| crystal | system | method | Sb 5p contribution to the orbital occupied by the extra electron at the optimized anion geometry [%] | N 2p contribution to the orbital occupied by the extra electron at the optimized anion geometry [%] | O 2p contribution to the orbital occupied by the extra electron at the optimized anion geometry [%] | C 2p contribution to the orbital occupied by the extra electron at the optimized anion geometry [%] | RMS radius of the excess-electron orbital in the relaxed anion [Å] |
|---|---|---|---|---|---|---|---|
| gaseous Sb(NCO)3 | name: tris(isocyanato)antimony | ωB97M-V//ωB97X-D3(BJ) | 79 | 9 | 7 | 5 | 2.1 |